[hybrid DFT (HSE06)] a regular Si-Si bond with added H near the interface of nitrided SiO2 on Si(001), 1.2 Å into the Si from interface 1 (remark: one site in one model; not checked against measurements): binding energy referenced to a single H atom in vacuum (p-type limit with EF at the Si VBM, positive for exothermic binding) = 2.29 eV, binding energy Eb with respect to a free H atom (EF at Si mid-gap, Eb > 0 if bound) = 1.73 eV, BE relative to gas-phase atomic H (EC − EF = 0 in Si, positive = favorable binding) = 1.76 eV
[hybrid DFT (HSE06)] N_O + H near the a-Al2O3/bixbyite-In2O3(001) interface, in bixbyite In2O3, 0.1 Å from interface 1 (remark: one site in one model; not checked against measurements): binding energy of H relative to a free H atom (positive if bound), charge state 0 before and after binding = 4.76 eV, H binding energy Eb (free-atom reference, positive if bound, EF at the bixbyite In2O3 CBM) = 4.23 eV
[DFT (r2SCAN)] O vacancy with added H near the interface of amorphous Al2O3 on β-Ga2O3(-201), in the amorphous Al2O3, 1.1 Å away from interface 1 (remark: one site in one model; not checked against measurements): binding energy of H relative to a free H atom (positive if bound), charge state +1 before and after binding = 3.83 eV, binding energy (positive if bound) relative to a free H atom (Fermi level at the CBM of β-Ga2O3) = 3.33 eV
[HISS] N dangling bond (backed by two Si) with added H near the interface of nitrided SiO2 on Si0.75Ge0.25(110) strained to Si, depth in Si0.75Ge0.25 = 0.2 Å, relative to interface 2 (remark: one site in one model; the defect moves or rebonds away from this site; a lower structure may be missing; the same calculation in HSE06 missed its lab check): binding energy of H relative to a free H atom (positive if bound), charge state 0 before and after binding = 3.51 eV, hydrogen binding energy referenced to the free atom (Fermi energy at the Si0.75Ge0.25 valence-band maximum, positive if favourable) = 3.10 eV, energy cost of removing the bound H as a free atom with EF at mid-gap of Si0.75Ge0.25 = 3.51 eV, H removal energy referenced to the free atom at EF = Ev + Eg of Si0.75Ge0.25 (positive if bound) = 3.51 eV
[HISS] Ge_Ga with added H near the a-HfO2/a-InGa3Zn2O8 interface, in the amorphous InGa3Zn2O8, 3.3 Å away from interface 1 (remark: one site in one model; includes a wider rearrangement of the stack; not checked against measurements): binding energy with respect to atomic H (positive = exothermic binding) at EF = EV of amorphous InGa3Zn2O8 = 6.24 eV, E_bind of H (isolated-atom reference, positive = stable against loss of the atom), EF at mid-gap of amorphous InGa3Zn2O8 = 4.33 eV, H binding energy with EF at the conduction band edge of a-InGa3Zn2O8 (free-atom reference, positive = bound) = 2.43 eV
[DFT (r2SCAN)] V_O + H near the interface of a-Al2O3 on a-InGa3Zn2O8, in the amorphous InGa3Zn2O8, 2.6 Å away from interface 1 (remark: one site in one model; the passivant doesn't stay bonded at the defect; not checked against measurements): binding energy of H relative to a free H atom (positive if bound), charge state +1 before and after binding = 3.17 eV
[DFT (r2SCAN)] defect complex of an oxygen vacancy and an added hydrogen atom near the a-SiO2/a-InGaZnO4 heterointerface (model 2), in the amorphous SiO2, 5.7 Å away from interface 2 (remark: one site in one model; the passivant doesn't stay bonded at the defect; its depth differs with its charge; not checked against measurements): binding energy with respect to atomic H (positive = exothermic binding) at EF = EV of amorphous InGaZnO4 = 4.03 eV, E_bind of H (isolated-atom reference, positive = stable against loss of the atom), EF at mid-gap of amorphous InGaZnO4 = 3.27 eV
[hybrid DFT (HSE06)] near-interfacial C DB (three back bonds to Si) with added H in a stack of SiO2 on {0001}-oriented 4H-SiC, interface 2 (SiO2 on the carbon face, (000-1), of 4H-SiC), 0.9 Å into the 4H-SiC (remark: one site in one model; a lower structure may be missing; this method missed its lab check): binding energy of H relative to a free H atom (positive if bound), charge state 0 before and after binding = 4.34 eV, binding energy relative to an isolated H atom (positive if bound) with the Fermi level at the 4H-SiC valence band maximum = 4.34 eV, H removal energy referenced to the free atom at EF = (Ec + Ev)/2 of 4H-SiC (positive if bound) = 4.34 eV, H binding energy relative to the gas-phase atom (positive when bound, electron chemical potential at the 4H-SiC CBM) = 3.06 eV
[HISS] Mg on In's site with added H near the interface of amorphous Al2O3 on amorphous In3GaZn2O8, 2.4 Å into the amorphous In3GaZn2O8 from interface 1 (remark: one site in one model; includes a wider rearrangement of the stack; not checked against measurements): binding energy of H relative to a free H atom (positive if bound), charge state +1 before and after binding = 3.62 eV, binding energy with respect to atomic H (positive = exothermic binding) at EF = EV of amorphous In3GaZn2O8 = 5.99 eV, E_bind of H (isolated-atom reference, positive = stable against loss of the atom), EF at mid-gap of amorphous In3GaZn2O8 = 4.40 eV
[HISS] Ge dangling bond with two Ge back bonds and one O back bond near the Ge(001)/SiO2 interface after H addition, Ge side of interface 1, d = 0.6 Å (remark: one site in one model; a lower structure may be missing; not checked against measurements): binding energy of H relative to a free H atom (positive if bound), charge state 0 before and after binding = 3.25 eV, binding energy referenced to a single H atom in vacuum (p-type limit with EF at the Ge VBM, positive for exothermic binding) = 2.98 eV, binding energy Eb with respect to a free H atom (EF at Ge mid-gap, Eb > 0 if bound) = 3.09 eV, BE relative to gas-phase atomic H (EC − EF = 0 in Ge, positive = favorable binding) = 2.62 eV
[hybrid DFT (HSE06)] Ti on Ga's site with added H near the interface of amorphous Al2O3 on amorphous InGaZnO4, 2.2 Å into the amorphous InGaZnO4 from interface 1 (remark: one site in one model; not checked against measurements): binding energy with respect to atomic H (positive = exothermic binding) at EF = EV of amorphous InGaZnO4 = 5.49 eV, E_bind of H (isolated-atom reference, positive = stable against loss of the atom), EF at mid-gap of amorphous InGaZnO4 = 4.18 eV, H binding energy with EF at the conduction band edge of a-InGaZnO4 (free-atom reference, positive = bound) = 2.87 eV
[DFT (r2SCAN)] V_O + H near the interface of a-HfO2 on a-InGaZnO4, in the amorphous InGaZnO4, 1.0 Å away from interface 1 (remark: one site in one model; not checked against measurements): binding energy of H relative to a free H atom (positive if bound), charge state 0 before and after binding = 1.82 eV
[DFT (r2SCAN)] an O vacancy with added H near the interface of amorphous HfO2 on amorphous In3GaZn2O8, 6.4 Å into the amorphous In3GaZn2O8 from interface 1 (remark: one site in one model; a lower structure may be missing; the passivant doesn't stay bonded at the defect; a nearby site is lower; a lower state of another sort isn't counted; not checked against measurements): binding energy with respect to atomic H (positive = exothermic binding) at EF = EV of amorphous In3GaZn2O8 = 3.96 eV, E_bind of H (isolated-atom reference, positive = stable against loss of the atom), EF at mid-gap of amorphous In3GaZn2O8 = 3.37 eV, H binding energy with EF at the conduction band edge of a-In3GaZn2O8 (free-atom reference, positive = bound) = 2.78 eV
[hybrid DFT (HSE06)] N_O with added H near the a-Al2O3/a-InGaZn4O7 interface, in the amorphous InGaZn4O7, 6.4 Å away from interface 1 (remark: one site in one model; includes a wider rearrangement of the stack; its depth differs with its charge; not checked against measurements): binding energy of H relative to a free H atom (positive if bound), charge state +3 before and after binding = 3.97 eV, E_bind of H (isolated-atom reference, positive = stable against loss of the atom), EF at mid-gap of amorphous InGaZn4O7 = 3.94 eV
[r2SCAN+rVV10] O vacancy with added H near the interface of amorphous HfO2 on monolayer WSe2, in the amorphous HfO2, 2.0 Å away from interface 1 (remark: one site in one model; not checked against measurements): binding energy of H relative to a free H atom (positive if bound), charge state +1 before and after binding = 3.80 eV
[DFT (r2SCAN)] N dangling bond (backed by three Ga) with added H near the interface of SiO2 on the polar faces of Al0.25Ga0.75N, d = 1.1 Å into Al0.25Ga0.75N, interface 2: N-polar Al0.25Ga0.75N(000-1)/SiO2 (remark: one site in one model; a lower structure may be missing; not checked against measurements): binding energy of H relative to a free H atom (positive if bound), charge state 0 before and after binding = 4.90 eV, hydrogen binding energy referenced to the free atom (Fermi energy at the Al0.25Ga0.75N valence-band maximum, positive if favourable) = 4.90 eV, energy cost of removing the bound H as a free atom with EF at mid-gap of Al0.25Ga0.75N = 4.88 eV, H removal energy referenced to the free atom at EF = Ev + Eg of Al0.25Ga0.75N (positive if bound) = 3.43 eV